Relaxed structures from a DFT study of a P vacancy near the interface of Al2O3 on In-terminated InP(001)

They can include metastable forms and reference structures, such as a clean host or a free molecule. Learned potentials proposed many of the starting structures, and made any amorphous part.

A periodic cell (Al58H2In56O98P47, charge -1), relaxed in HSE06:
261
Lattice="11.8136 0 0 0 11.8136 0 0.3338 0.4991 31.6408" pbc="T T T"
In 6.442 5.708 0.01
O 7.889 10.829 0.129
In 0.535 0.157 0.157
In 8.995 3.078 0.161
In 11.512 6.329 0.23
In 2.738 3.341 0.365
In 6.065 0.013 0.453
In 8.938 9.235 0.944
In 2.925 8.987 1.058
P 4.562 4.773 1.577
P 7.451 1.753 1.681
P 10.237 4.695 1.708
P 7.261 7.535 1.743
P 10.683 10.758 1.891
P 1.405 1.897 2
P 1.436 7.248 2.014
P 4.485 10.662 2.031
In 5.942 3.249 3.102
In 8.997 0.319 3.2
In 8.772 6.144 3.225
In 0.083 9.06 3.334
In 2.919 0.392 3.372
In 5.952 9.048 3.356
In 11.722 3.527 3.51
In 3.173 5.772 3.558
P 4.556 1.793 4.691
P 7.359 4.659 4.735
P 10.315 7.588 4.684
P 7.503 10.603 4.662
P 10.312 1.79 4.775
P 4.457 7.631 4.794
P 1.543 10.58 4.791
In 3.116 3.613 5.788
In 11.752 5.728 5.761
In 5.96 0.223 6.144
In 0.065 0.337 6.176
In 8.805 3.183 6.246
In 5.985 6.202 6.239
In 8.947 9.136 6.177
In 2.947 9.055 6.26
P 1.627 1.952 7.436
P 1.388 7.419 7.463
P 10.331 4.667 7.649
P 4.457 10.592 7.647
P 10.424 10.614 7.644
P 7.377 1.672 7.707
P 4.492 4.714 7.667
P 7.459 7.698 7.682
In 2.969 0.365 8.995
In 11.884 3.205 9.04
In 11.87 9.014 9.009
In 8.926 0.231 9.136
In 5.922 3.203 9.133
In 2.943 6.168 9.057
In 8.921 6.184 9.12
In 5.931 9.136 9.137
P 1.501 10.602 10.473
P 4.437 1.737 10.6
P 10.42 1.731 10.578
P 1.494 4.7 10.584
P 7.429 4.698 10.589
P 4.451 7.61 10.575
P 10.406 7.634 10.612
P 7.432 10.584 10.621
In 2.959 3.228 12.045
In 8.938 3.229 12.032
In 2.949 9.117 11.969
In 11.86 0.213 12.052
In 5.961 0.286 12.053
In 5.953 6.161 12.078
In 11.862 6.154 12.103
In 8.904 9.088 12.072
P 4.446 10.561 13.434
P 1.484 1.768 13.539
P 7.454 1.784 13.521
P 4.464 4.666 13.544
P 10.391 4.662 13.594
P 7.474 7.594 13.596
P 1.517 7.674 13.57
P 10.35 10.568 13.565
In 3.02 0.259 14.88
In 5.97 9.179 14.921
In 8.901 0.298 15.012
In 5.932 3.19 15.029
In 2.99 6.14 15
In 11.831 3.196 15.12
In 8.941 6.091 15.128
In 11.762 9.051 15.072
P 4.628 1.486 16.429
P 4.596 7.596 16.412
P 1.403 10.751 16.358
P 7.271 10.768 16.434
P 10.383 1.659 16.611
P 7.415 4.588 16.608
P 1.56 4.701 16.556
P 10.487 7.465 16.698
In 2.946 9.114 17.428
In 8.793 9.111 17.511
In 3.031 2.938 17.646
In 6.297 6.432 17.95
In 0.291 0.457 18.146
In 8.804 2.971 18.132
In 6.03 0.339 18.439
In 0.483 6.15 18.444
O 1.482 7.941 18.361
O 7.282 8.099 18.584
O 1.484 2.035 18.769
O 7.746 1.392 19.142
O 4.401 3.3 19.161
H 9.564 4.018 19.276
O 2.692 10.111 19.305
O 8.622 10.207 19.341
O 3.33 5.962 19.685
O 4.312 0.659 19.758
Al 1.315 8.982 19.753
O 5.634 10.238 19.811
O 0.654 4.58 19.903
Al 7.132 9.274 19.913
Al 4.554 4.801 20.01
O 6.024 5.812 19.954
O 11.434 9.342 20.026
O 11.495 11.79 20.063
Al 1.09 2.906 20.239
Al 10.084 10.632 20.322
Al 3.972 10.822 20.325
O 11.692 6.926 20.621
Al 4.349 2.21 20.75
Al 7.928 1.403 20.958
O 11.386 2.449 21.024
O 6.219 2.166 21.13
O 2.241 8.302 21.11
O 2.559 2.909 21.233
Al 3.039 6.772 21.163
O 9.494 0.425 21.333
Al 0.388 5.475 21.393
O 7.125 8.204 21.378
Al 6.158 6.688 21.533
Al 10.945 8.318 21.506
O 4.71 3.992 21.595
O 9.534 9.509 21.592
O 8.503 3.036 21.705
Al 11.345 0.77 21.787
O 3.153 10.626 21.988
Al 6.662 3.65 22.135
O 2.053 5.614 22.139
O 4.498 6.872 22.143
O 7.272 11.946 22.148
Al 10.226 3.231 22.154
O 4.243 1.145 22.349
O 10.876 4.868 22.411
O 1.208 0.881 22.558
Al 3.018 4.05 22.602
O 6.876 5.417 22.553
O 9.836 7.366 22.642
Al 2.131 9.232 22.634
Al 8.44 8.541 22.68
O 0.313 9.022 22.695
Al 5.917 1.049 22.824
Al 8.922 11.5 23.012
Al 2.821 12.109 23.008
O 10.82 11.429 23.186
O 10.933 2.285 23.474
O 6.463 2.647 23.578
Al 10.196 6.003 23.668
O 1.572 3.693 23.781
O 2.855 8.077 23.791
O 4.104 4.721 23.887
O 8.512 9.957 23.852
Al 0.982 2.01 23.969
Al 3.78 6.535 23.997
O 7.576 7.686 24.028
Al 11.737 10.196 23.984
O 8.791 1.082 24.167
O 1.755 10.303 24.236
Al 7.164 6.001 24.258
O 8.872 5.177 24.458
O 6.108 0.411 24.598
O 2.75 1.192 24.562
O 11.668 6.329 24.62
Al 7.288 1.711 24.803
Al 1.137 5.077 24.885
O 5.279 6.838 24.868
Al 10.234 1.637 25.137
Al 2.365 8.944 25.257
Al 8.144 8.944 25.297
O 12.022 1.402 25.431
Al 4.981 4.519 25.41
O 6.72 4.741 25.423
O 2.568 5.935 25.393
O 10.965 9.554 25.426
O 6.332 9.561 25.597
O 9.415 7.575 25.771
Al 8.461 4.124 25.92
Al 11.327 7.748 25.898
O 10.169 3.321 26.008
Al 3.647 1.37 26.091
Al 5.378 8.159 26.068
Al 6.051 11.236 26.082
O 7.793 2.483 26.236
O 4.561 2.938 26.155
O 1.211 8.304 26.394
O 3.695 8.738 26.369
O 9.694 0.458 26.515
O 1.007 4.265 26.468
O 4.54 11.801 26.767
O 8.562 9.715 26.9
Al 10.242 10.511 26.907
Al 0.718 0.963 27.02
O 4.454 5.303 27.02
Al 2.579 5.073 27.169
O 11.064 6.534 27.237
O 2.358 1.415 27.341
Al 11.385 3.583 27.275
Al 9.299 6.645 27.264
O 6.532 7.445 27.253
O 12.033 11.164 27.267
O 6.908 12.082 27.427
O 8.602 5.055 27.451
Al 8.396 1.288 27.618
Al 2.566 8.083 27.768
Al 4.768 3.624 27.919
O 11.514 1.984 28.064
O 1.894 6.42 28.123
Al 5.523 6.32 28.277
Al 7.635 8.866 28.271
O 3.033 3.776 28.392
O 10.795 9.425 28.439
O 4.125 7.537 28.542
Al 12.06 6.13 28.604
O 6.056 9.671 28.637
Al 5.36 12.149 28.566
O 4.847 2.055 28.655
O 6.115 4.619 28.65
O 8.822 7.483 28.68
O 8.498 2.684 28.751
O 11.671 4.42 28.847
Al 0.391 10.366 28.807
Al 7.843 4.259 28.923
O 1.979 9.52 28.892
Al 3.035 1.9 28.986
O 9.214 12.15 29.074
O 3.664 11.921 29.377
Al 10.685 1.21 29.461
Al 5.14 8.543 29.583
Al 9.997 8.408 29.701
O 8.462 9.56 29.756
O 6.088 7.082 29.931
O 11.458 7.103 29.858
O 11.81 11.703 29.944
Al 2.995 10.491 30.04
Al 8.044 11.222 30.019
O 6.437 12.019 30.038
O 1.707 2.123 30.189
Al 0.571 3.496 30.223
O 8.106 4.836 30.616
O 10.895 2.499 30.739
O 4.132 9.329 30.747
H 4.176 2.954 30.971
O 1.284 4.746 31.224
O 10.386 8.486 31.443
O 2.114 10.823 31.521

A periodic cell (Al58H2In56O98P47, charge -1), relaxed in HSE06:
261
Lattice="11.8136 0 0 0 11.8136 0 0.3338 0.4991 31.6408" pbc="T T T"
In 6.441 5.71 0.015
In 0.504 0.089 0.098
O 7.903 10.84 0.111
In 9.007 3.086 0.173
In 2.843 3.218 0.175
In 11.39 6.521 0.211
In 6.102 0.042 0.467
In 2.967 9.115 1.025
In 8.902 9.269 1.004
P 4.533 4.712 1.501
P 7.439 1.797 1.742
P 10.322 4.724 1.657
P 1.606 1.654 1.781
P 1.329 7.482 1.831
P 7.346 7.467 1.82
P 10.654 10.764 1.948
P 4.58 10.651 2.092
In 0.392 3.528 2.995
In 2.657 5.655 3.078
In 5.859 3.283 3.166
In 9.046 0.396 3.27
In 8.912 6.095 3.318
In 2.996 0.366 3.439
In 5.919 8.909 3.413
In 0.052 9.088 3.411
P 10.571 1.987 4.641
P 7.384 4.646 4.742
P 4.237 7.4 4.658
P 7.492 10.583 4.694
P 4.358 1.989 4.834
P 10.531 7.426 4.837
P 1.569 10.579 4.827
In 5.928 0.319 6.134
In 11.854 0.343 6.154
In 8.953 3.219 6.179
In 5.88 6.141 6.173
In 3.022 9.031 6.224
In 8.98 9.053 6.175
In 2.644 3.601 6.269
In 0.393 5.813 6.287
P 7.455 1.727 7.648
P 7.407 7.635 7.629
P 4.501 10.59 7.635
P 10.401 10.613 7.632
P 1.514 1.758 7.695
P 4.466 4.7 7.728
P 10.383 4.671 7.721
P 1.536 7.625 7.74
In 8.911 0.237 9.125
In 3.01 0.252 9.108
In 5.969 3.2 9.124
In 8.899 6.184 9.12
In 5.969 9.127 9.124
In 11.85 9.135 9.129
In 11.825 3.171 9.188
In 3.038 6.19 9.203
P 4.482 1.73 10.607
P 1.507 4.699 10.63
P 7.438 4.698 10.617
P 10.386 7.642 10.623
P 1.511 10.61 10.618
P 7.443 10.582 10.626
P 10.369 1.69 10.665
P 4.525 7.65 10.662
In 11.858 0.235 12.145
In 5.98 0.28 12.074
In 2.989 3.217 12.06
In 8.919 3.231 12.081
In 5.992 6.161 12.132
In 11.855 6.163 12.118
In 2.964 9.094 12.051
In 8.906 9.094 12.097
P 4.464 10.568 13.469
P 1.506 1.79 13.579
P 7.45 1.778 13.559
P 4.479 4.663 13.566
P 10.394 4.667 13.614
P 7.498 7.603 13.638
P 1.512 7.655 13.61
P 10.346 10.56 13.61
In 3.031 0.261 14.903
In 5.98 9.181 14.949
In 8.905 0.301 15.044
In 2.995 6.125 15.022
In 5.933 3.188 15.055
In 11.84 3.212 15.144
In 11.765 9.044 15.104
In 8.954 6.09 15.157
P 4.631 1.488 16.448
P 4.6 7.592 16.421
P 1.409 10.75 16.369
P 7.275 10.77 16.457
P 10.393 1.667 16.626
P 7.421 4.588 16.622
P 1.562 4.706 16.581
P 10.493 7.46 16.727
In 2.953 9.112 17.434
In 8.799 9.11 17.522
In 3.029 2.938 17.652
In 6.301 6.432 17.954
In 8.814 2.979 18.143
In 0.297 0.453 18.153
In 6.033 0.344 18.445
O 1.487 7.943 18.363
In 0.476 6.158 18.456
O 7.281 8.102 18.585
O 1.487 2.03 18.774
O 7.754 1.396 19.137
O 4.402 3.304 19.16
H 9.574 4.033 19.282
O 2.69 10.117 19.304
O 8.618 10.212 19.345
O 3.331 5.965 19.682
Al 1.314 8.989 19.75
O 4.309 0.662 19.754
O 5.63 10.241 19.811
O 0.658 4.58 19.906
Al 7.128 9.279 19.911
Al 4.554 4.804 20.008
O 6.025 5.813 19.954
O 11.429 9.338 20.013
O 11.499 11.785 20.068
Al 1.089 2.905 20.24
Al 10.085 10.633 20.32
Al 3.97 10.827 20.323
O 11.693 6.923 20.618
Al 4.35 2.214 20.744
Al 7.931 1.404 20.95
O 11.38 2.449 21.012
O 6.22 2.166 21.117
O 2.239 8.307 21.106
O 2.559 2.911 21.232
Al 3.038 6.779 21.157
O 9.494 0.426 21.327
Al 0.391 5.474 21.394
O 7.123 8.206 21.371
Al 6.156 6.692 21.531
Al 10.944 8.316 21.498
O 4.712 3.992 21.591
O 9.537 9.507 21.586
O 8.502 3.038 21.694
Al 11.34 0.774 21.786
O 3.151 10.629 21.985
Al 10.224 3.233 22.142
Al 6.659 3.65 22.123
O 2.055 5.621 22.136
O 4.497 6.88 22.138
O 7.272 11.944 22.132
O 4.246 1.145 22.336
O 10.875 4.868 22.404
O 1.204 0.882 22.546
O 6.876 5.416 22.542
Al 3.015 4.053 22.598
O 9.834 7.363 22.634
Al 2.127 9.236 22.631
Al 8.438 8.539 22.666
O 0.31 9.024 22.685
Al 5.92 1.048 22.809
Al 8.917 11.501 23.003
Al 2.821 12.118 22.991
O 10.814 11.431 23.184
O 10.931 2.284 23.459
O 6.462 2.648 23.564
Al 10.195 6.001 23.66
O 1.564 3.699 23.773
O 2.847 8.077 23.788
O 8.502 9.956 23.835
O 4.097 4.728 23.874
Al 0.985 2.011 23.959
Al 3.769 6.536 23.985
O 7.567 7.68 24.01
Al 11.732 10.195 23.976
O 8.786 1.088 24.154
Al 7.172 5.993 24.244
O 1.746 10.301 24.234
O 8.872 5.172 24.448
O 2.746 1.205 24.538
O 6.114 0.408 24.575
O 11.663 6.326 24.614
Al 7.283 1.713 24.79
Al 1.132 5.074 24.886
O 5.266 6.825 24.864
Al 10.231 1.64 25.122
Al 2.353 8.942 25.254
Al 8.13 8.939 25.273
O 12.016 1.405 25.416
Al 4.975 4.548 25.4
O 6.719 4.746 25.416
O 2.564 5.93 25.394
O 10.954 9.549 25.411
O 6.315 9.549 25.569
O 9.404 7.571 25.754
Al 8.455 4.122 25.915
Al 11.316 7.744 25.889
O 10.161 3.321 25.999
Al 3.654 1.378 26.064
O 4.558 2.954 26.124
Al 5.36 8.153 26.054
Al 6.047 11.227 26.054
O 7.781 2.483 26.228
O 1.197 8.293 26.385
O 3.68 8.723 26.366
O 9.686 0.461 26.497
O 0.998 4.262 26.467
O 4.533 11.792 26.72
O 8.54 9.722 26.864
Al 10.225 10.515 26.878
Al 0.715 0.968 27.004
O 4.453 5.309 27.02
Al 2.572 5.066 27.171
O 11.05 6.529 27.229
Al 9.286 6.645 27.249
O 6.509 7.452 27.249
O 12.031 11.167 27.243
O 2.358 1.417 27.301
Al 11.372 3.589 27.272
O 8.595 5.054 27.446
O 6.905 12.068 27.407
Al 8.384 1.288 27.6
Al 2.554 8.064 27.758
Al 4.776 3.618 27.894
O 11.501 1.983 28.049
O 1.875 6.411 28.127
Al 7.592 8.879 28.221
Al 5.514 6.317 28.278
O 3.044 3.767 28.377
O 10.763 9.44 28.398
Al 5.365 12.119 28.54
O 4.858 2.03 28.586
Al 12.037 6.134 28.609
O 4.111 7.524 28.551
O 8.786 7.498 28.646
O 6.006 9.692 28.584
O 8.499 2.684 28.738
O 6.113 4.617 28.651
Al 0.374 10.357 28.774
Al 3.047 1.879 28.941
Al 7.843 4.257 28.923
O 11.661 4.42 28.852
O 1.961 9.504 28.857
O 9.195 12.152 29.052
O 3.671 11.903 29.321
Al 10.661 1.214 29.44
Al 5.138 8.547 29.563
Al 9.932 8.454 29.653
O 8.402 9.575 29.703
O 11.405 7.14 29.83
O 6.097 7.097 29.931
O 11.761 11.679 29.92
Al 2.999 10.474 29.974
Al 8.029 11.235 30.003
O 6.424 12.026 30.044
O 1.696 2.073 30.104
Al 0.586 3.458 30.198
O 8.111 4.832 30.62
O 10.89 2.483 30.734
O 4.152 9.354 30.724
H 4.285 2.85 30.786
O 1.365 4.63 31.22
O 10.309 8.58 31.392
O 2.106 10.81 31.434

A periodic cell (Al58H2In56O98P47, charge -2, net moment 1 μB), relaxed in HSE06:
261
Lattice="11.8136 0 0 0 11.8136 0 0.3338 0.4991 31.6408" pbc="T T T"
In 6.458 5.694 0.001
O 7.903 10.825 0.126
In 0.539 0.127 0.159
In 8.991 3.086 0.173
In 11.474 6.382 0.24
In 2.755 3.327 0.343
In 6.082 0.011 0.466
In 8.932 9.237 0.987
In 2.924 8.999 1.059
P 4.575 4.774 1.539
P 7.446 1.759 1.704
P 10.235 4.706 1.687
P 7.27 7.524 1.771
P 1.425 1.836 1.938
P 10.673 10.755 1.924
P 1.408 7.281 1.989
P 4.5 10.655 2.04
In 5.907 3.259 3.118
In 9.002 0.333 3.24
In 8.804 6.14 3.256
In 2.93 0.393 3.377
In 11.844 3.573 3.432
In 5.943 9.027 3.387
In 0.071 9.053 3.368
In 3.065 5.692 3.497
P 10.364 1.84 4.741
P 4.478 1.863 4.739
P 7.356 4.658 4.739
P 10.38 7.523 4.75
P 7.492 10.605 4.689
P 4.399 7.588 4.759
P 1.546 10.585 4.803
In 2.957 3.705 5.862
In 0.11 5.665 5.868
In 5.932 0.262 6.135
In 11.867 0.347 6.172
In 8.835 3.194 6.229
In 5.952 6.199 6.218
In 8.961 9.112 6.172
In 2.962 9.056 6.261
P 1.602 1.924 7.494
P 1.409 7.478 7.541
P 10.414 10.618 7.648
P 7.385 1.691 7.696
P 4.487 4.724 7.692
P 10.328 4.67 7.678
P 7.443 7.69 7.674
P 4.46 10.605 7.655
In 2.96 0.352 9.016
In 11.876 9.057 9.041
In 8.917 0.24 9.127
In 5.93 3.215 9.128
In 11.863 3.199 9.065
In 2.96 6.189 9.085
In 8.908 6.188 9.119
In 5.934 9.143 9.13
P 1.499 10.619 10.527
P 4.443 1.743 10.604
P 10.403 1.726 10.605
P 1.492 4.706 10.595
P 7.426 4.707 10.609
P 4.465 7.628 10.604
P 10.397 7.645 10.618
P 7.431 10.59 10.627
In 2.961 3.234 12.042
In 8.931 3.236 12.041
In 2.949 9.119 11.988
In 11.852 0.229 12.079
In 5.96 0.293 12.052
In 5.956 6.17 12.092
In 11.856 6.163 12.099
In 8.902 9.095 12.075
P 4.448 10.57 13.448
P 7.45 1.788 13.533
P 1.486 1.784 13.555
P 4.461 4.672 13.555
P 10.39 4.669 13.604
P 7.477 7.604 13.614
P 1.512 7.675 13.584
P 10.342 10.572 13.585
In 3.019 0.266 14.883
In 5.969 9.186 14.927
In 8.897 0.306 15.021
In 5.929 3.195 15.03
In 2.985 6.141 15.004
In 11.832 3.208 15.126
In 8.94 6.096 15.132
In 11.759 9.053 15.077
P 4.627 1.493 16.434
P 4.595 7.6 16.416
P 1.401 10.755 16.363
P 7.268 10.773 16.446
P 10.383 1.668 16.619
P 7.412 4.591 16.613
P 1.557 4.709 16.569
P 10.485 7.467 16.709
In 2.944 9.118 17.426
In 8.792 9.115 17.512
In 3.029 2.945 17.645
In 6.295 6.437 17.948
In 0.289 0.461 18.146
In 8.805 2.981 18.134
In 6.031 0.347 18.433
In 0.468 6.158 18.443
O 1.486 7.941 18.365
O 7.283 8.101 18.587
O 1.488 2.034 18.771
O 7.75 1.396 19.14
O 4.402 3.3 19.162
H 9.56 4.029 19.281
O 2.694 10.113 19.307
O 8.624 10.209 19.345
O 3.336 5.961 19.685
O 4.315 0.657 19.758
Al 1.319 8.985 19.752
O 5.633 10.233 19.819
O 0.657 4.581 19.904
Al 7.132 9.275 19.914
Al 4.559 4.8 20.009
O 6.029 5.811 19.954
O 11.437 9.342 20.026
O 11.499 11.79 20.066
Al 1.092 2.907 20.238
Al 10.088 10.633 20.322
Al 3.976 10.821 20.325
O 11.69 6.924 20.621
Al 4.351 2.21 20.747
Al 7.931 1.401 20.954
O 11.386 2.45 21.019
O 6.221 2.164 21.125
O 2.242 8.301 21.109
O 2.561 2.909 21.233
Al 3.041 6.772 21.161
O 9.496 0.425 21.331
Al 0.39 5.474 21.393
O 7.129 8.202 21.377
Al 6.16 6.687 21.532
Al 10.948 8.317 21.505
O 4.713 3.989 21.594
O 9.538 9.508 21.59
O 8.505 3.034 21.703
Al 11.346 0.773 21.79
O 3.157 10.624 21.988
Al 6.663 3.647 22.133
O 2.055 5.614 22.136
O 4.501 6.873 22.14
O 7.274 11.941 22.138
Al 10.228 3.23 22.151
O 4.245 1.142 22.344
O 10.877 4.867 22.41
O 6.877 5.414 22.549
O 1.211 0.879 22.554
Al 3.018 4.05 22.601
O 9.839 7.364 22.639
Al 2.133 9.23 22.633
Al 8.443 8.538 22.676
O 0.316 9.019 22.694
Al 5.92 1.043 22.818
Al 8.924 11.495 23.006
Al 2.824 12.108 23.005
O 10.822 11.423 23.182
O 10.937 2.275 23.464
O 6.464 2.64 23.572
Al 10.196 6.002 23.669
O 1.571 3.691 23.777
O 2.857 8.076 23.789
O 8.512 9.953 23.846
O 4.104 4.719 23.883
Al 0.989 2.005 23.969
Al 3.779 6.532 23.998
O 7.58 7.681 24.021
Al 11.739 10.193 23.984
O 8.793 1.079 24.156
O 1.758 10.302 24.234
Al 7.162 5.998 24.256
O 8.871 5.171 24.448
O 6.113 0.401 24.585
O 2.752 1.193 24.555
O 11.669 6.324 24.617
Al 7.29 1.702 24.796
Al 1.137 5.072 24.886
O 5.282 6.837 24.859
Al 10.235 1.631 25.133
Al 2.366 8.941 25.256
Al 8.143 8.937 25.291
O 12.023 1.392 25.425
Al 4.982 4.513 25.406
O 6.72 4.735 25.415
O 2.567 5.934 25.387
O 10.966 9.548 25.422
O 6.33 9.553 25.582
O 9.419 7.566 25.761
Al 8.464 4.117 25.912
Al 11.329 7.743 25.899
O 10.174 3.318 25.995
Al 3.649 1.365 26.09
O 4.567 2.93 26.141
Al 5.377 8.155 26.065
Al 6.05 11.226 26.073
O 7.798 2.477 26.223
O 1.211 8.298 26.387
O 3.695 8.73 26.365
O 9.692 0.449 26.502
O 1.009 4.257 26.464
O 4.536 11.787 26.747
O 8.56 9.71 26.886
Al 10.241 10.506 26.905
Al 0.718 0.959 27.02
O 4.456 5.299 27.009
Al 2.58 5.067 27.172
O 11.068 6.531 27.236
O 6.536 7.438 27.239
O 2.359 1.411 27.331
Al 11.383 3.58 27.274
Al 9.303 6.641 27.26
O 12.037 11.158 27.262
O 8.607 5.051 27.439
O 6.907 12.075 27.413
Al 8.397 1.277 27.61
Al 2.566 8.074 27.767
Al 4.774 3.615 27.91
O 11.5 1.976 28.05
O 1.889 6.414 28.12
Al 5.531 6.315 28.273
Al 7.623 8.864 28.256
O 3.042 3.77 28.378
O 10.789 9.427 28.426
O 4.127 7.524 28.535
O 4.851 2.038 28.629
O 6.12 4.611 28.634
Al 12.056 6.127 28.616
O 6.034 9.668 28.603
Al 5.365 12.131 28.565
O 8.493 2.675 28.727
O 8.817 7.486 28.666
O 11.668 4.415 28.842
Al 0.39 10.36 28.804
Al 7.849 4.25 28.913
O 1.979 9.51 28.877
Al 3.038 1.895 28.983
O 9.217 12.146 29.064
O 3.67 11.907 29.363
Al 10.687 1.208 29.463
Al 5.143 8.536 29.575
Al 9.98 8.42 29.692
O 8.443 9.562 29.73
O 6.107 7.085 29.913
O 11.445 7.116 29.854
O 11.8 11.69 29.941
Al 3.002 10.476 30.027
Al 8.052 11.224 30.022
O 6.442 12.011 30.037
O 1.687 2.105 30.144
Al 0.568 3.485 30.225
O 8.124 4.831 30.588
O 10.884 2.498 30.731
O 4.142 9.323 30.739
H 4.15 2.936 30.902
O 1.301 4.729 31.206
O 10.366 8.521 31.428
O 2.106 10.796 31.493
